1. CrLaO₈P₂ (P3̄), Cr(P)× center, periodic cell with 36 atoms: r2SCAN meta-GGA mean outward displacement of first-shell atoms from the defect site 0.153 angstrom, maximum displacement of a host atom from its unrelaxed position 0.189 angstrom